Relaxed structures from a DFT study of the reaction (Cp)* → cyclo[CCHCHCHCH]* + H* on Al-terminated RuAl(100) precovered with 3.7 I per nm²

They can include metastable forms and reference structures, such as a clean host or a free molecule. Learned potentials proposed many of the starting structures, and made any amorphous part.

A slab (Al48I4Ru36), relaxed in rev-vdW-DF2 with the first 48 atoms held:
88
Lattice="10.7907 0 0 -4.1503 9.9606 0 0 0 25" pbc="T T F"
Al 0 0 6
Al 4.15 0.83 6
Al 8.3 1.66 6
Al 1.66 2.49 6
Al 5.81 3.32 6
Al -0.83 4.15 6
Al 3.32 4.98 6
Al 7.471 5.81 6
Al 0.83 6.64 6
Al 4.98 7.471 6
Al -1.66 8.3 6
Al 2.49 9.131 6
Ru 2.075 0.415 7.496
Ru 6.225 1.245 7.496
Ru -0.415 2.075 7.496
Ru 3.735 2.905 7.496
Ru 7.886 3.735 7.496
Ru 1.245 4.565 7.496
Ru 5.395 5.395 7.496
Ru -1.245 6.225 7.496
Ru 2.905 7.056 7.496
Ru 7.055 7.886 7.496
Ru 0.415 8.716 7.496
Ru 4.565 9.546 7.496
Al 0 0 8.993
Al 4.15 0.83 8.993
Al 8.3 1.66 8.993
Al 1.66 2.49 8.993
Al 5.81 3.32 8.993
Al -0.83 4.15 8.993
Al 3.32 4.98 8.993
Al 7.471 5.81 8.993
Al 0.83 6.64 8.993
Al 4.98 7.471 8.993
Al -1.66 8.3 8.993
Al 2.49 9.131 8.993
Ru 2.075 0.415 10.489
Ru 6.225 1.245 10.489
Ru -0.415 2.075 10.489
Ru 3.735 2.905 10.489
Ru 7.886 3.735 10.489
Ru 1.245 4.565 10.489
Ru 5.395 5.395 10.489
Ru -1.245 6.225 10.489
Ru 2.905 7.056 10.489
Ru 7.055 7.886 10.489
Ru 0.415 8.716 10.489
Ru 4.565 9.546 10.489
Al 4.146 0.843 11.991
Al 8.306 1.643 11.968
Al 1.681 2.487 11.989
Al 5.793 3.319 11.982
Al -0.831 4.161 11.986
Al 3.323 4.971 11.973
Al 7.495 5.804 11.975
Al 0.815 6.647 11.977
Al 4.961 7.492 11.968
Al -1.667 8.296 11.994
Al 2.495 9.134 11.998
Al 6.645 9.946 11.994
Ru 6.223 1.271 13.499
Ru -0.397 2.051 13.505
Ru 7.903 3.729 13.496
Ru 1.246 4.566 13.472
Ru 5.401 5.399 13.464
Ru 7.055 7.854 13.493
Ru 0.385 8.722 13.51
Ru 2.089 0.433 13.55
Ru 3.743 2.892 13.628
Ru -1.269 6.219 13.618
Ru 2.891 7.075 13.556
Ru 4.57 9.549 13.584
Al 8.301 1.673 14.78
Al 3.32 4.993 14.779
Al 0.819 6.639 14.791
Al 4.996 7.456 14.784
Al 4.194 0.804 14.922
Al 1.628 2.521 14.91
Al 5.846 3.36 14.898
Al -0.797 4.118 14.891
Al 7.437 5.767 14.908
Al -1.711 8.32 14.915
Al 2.45 9.176 14.899
Al -4.113 9.914 14.902
I 0.355 3.382 17.346
I 6.608 4.578 17.352
I -2.966 9.073 17.361
I 1.334 9.921 17.365
